RPBE//rev-vdW-DF2 gives the CHCHCCHCHC adsorbate on Pt(111) (remark: the same calculation in rev-vdW-DF2 missed its lab check) a formation energy relative to CH4(g) and H2(g) of 8.18 eV. r2SCAN on HSE06 geometries gives a defect pair of a Mn dopant on a Ga site and a Li dopant on a Ga site in wurtzite GaN (P63mc) (charge +1, spin 1/2, about Cs symmetry, nucleus: Ga with 4 N at 1.92 to 2.00 Å, 3.17 Å from the atom with the most spin, mean of 2 alike) (remark: the ground state is unsure; may not be the lowest state of this charge; may be spin-contaminated; the isotropic part lacks core polarization; in a test radical the isotropic part was over 25% off the all-electron value) an isotropic hf interaction constant a of ⁶⁹Ga of 68.2 MHz and an anisotropic part (A∥ − a_iso)/2 of the ⁶⁹Ga hyperfine interaction of 5.19 MHz. GGA-PBEsol predicts that the band of the umbrella of CH3 bonded to Si (2 modes per cell) at the reacting site after the step O-H* + O-SiMe2(NMe2)* → (O)2SiMe2* + HNMe2 (earlier: SiMe2(NMe2)2 binds at O-H and loses NMe2 as HNMe2) on OH-terminated amorphous InGaZnO4 (6.9 OH nm⁻²) (supercell cross-section 1.2 nm²) (remark: such values missed their lab check in r2SCAN+rVV10; one small patch, and a learned potential made the glass; the product may have lower forms) has an intensity-weighted mean harmonic frequency of 1188 cm^-1. binary-encounter-Bethe (BEB) theory on G0W0 levels//ωB97X-D3(BJ) predicts that gaseous Se(OH) (name: hydroxoselenium) (remark: not checked against measurements) has an electron-impact total ionization cross section (TICS) at 70 eV of 6.25 Å², an electron-impact total ionization cross section (TICS) at 100 eV of 6.00 Å², an electron-impact total ionization cross section (TICS) at 200 eV of 4.70 Å², an electron-impact total ionization cross section (TICS) at 500 eV of 2.73 Å² and an electron-impact total ionization cross section (TICS) at 1000 eV of 1.65 Å².